Computed values

Task: estimate the rev-vdW-DF2 on r2SCAN+rVV10 geometries result for one NO molecule in B- and P-doped silica glass with B:P:Si = 3:2:14 (simulated as Si$_{28}$B$_{6}$P$_{4}$O$_{75}$) (at one cell's lowest site, centred 3 Å from the nearest atom of the undisturbed glass, closest contact O to O 2.86 Å) (remark: not checked against measurements; the glass is a bond-switching model; the search can miss sites where the gas takes an electron or reacts).
Answer: solution energy (from the free gas, negative if bound) -0.31 eV